{"formula": "Hg3Se2Te(010)", "sg": "Cc", "case": "13.3 Å thick film", "xc": "DFT (r2SCAN)", "mean nearest-neighbour (NN) spacing [Å]": 2.648, "slab thickness d between the centres of the outermost atoms [Å]": 11.71, "separation of the closest pair of atoms [Å]": 2.605}
{"formula": "Fe-Au-Zn compound FeAuZn", "sg": "P4/nmm", "case": "substitutional Mo on the Fe site, 1/8 substitution", "xc": "r2SCAN+rVV10", "substitution energy [eV]": 0.89}
{"formula": "NaFeGe2O6", "sg": "C2/c", "case": "(001) surface, 7.9 Å film", "xc": "PBEsol+DMFT", "remark": "not the ground state", "maximum long-time d-shell magnetic moment in the paramagnetic phase [μB]": 4.772, "instantaneous d-shell moment (maximum over sites) [μB]": 4.793}
{"formula": "cesium gallium phosphide CsGaP", "sg": "Immm", "case": "substitutional Si on the P site, 1/10 substitution", "xc": "hybrid DFT (HSE06)", "density of electronic states g(E) within roughly 0.4 eV on either side of the Fermi level [states/eV per atom]": 0.169}